BaSnTe2 (P4/mmm) | RPA@r2SCAN (remark: doubtful: it includes the strain energy of another functional's geometry) | energy relative to the composition-weighted average of SnTe and BaTe in their Fm3̄m forms 100.5 meV/atom
BaSn3Te4 (Pm-3m) | DFT (LDA) (remark: doubtful: the cell and its end members may not have kept one structure) | energy relative to the composition-weighted average of SnTe and BaTe in their Fm3̄m forms 85.03 meV/atom